We ran BEEF-vdW on rescaled rev-vdW-DF2 geometries on one Ga atom filling a monovacancy 3.0 Å beneath the Mo(100) surface (remark: the same calculation in rev-vdW-DF2 missed its lab check on pure metals) and found that its substitution energy (Ga taken from gaseous GaH3 minus 3/2 H2, Mo returned to solid Mo) is -1.53 eV.